Benchmark for spinel CuCo2O4

### Lattice constant a
| source | value | notes |
|---|---|---|
| DFT-r2SCAN | 8.029 Å | calculated |
| DFT-PBEsol | 8.006 Å | calculated |
| DFT-PBE | 8.124 Å | calculated |
| measured | 8.04 Å | spinel |

### Band gap
| source | value | notes |
|---|---|---|
| DFT-PBE | 0.00 eV | calculated |
| PBE+U | 0.00 eV | calculated |
| DFT-PBEsol | 0.00 eV | calculated |
| DFT (LDA) | 0.00 eV | calculated |
| measured | 1.38 eV | optical gap, spinel, powder, direct transition, 32 nm crystallites, diffuse reflectance |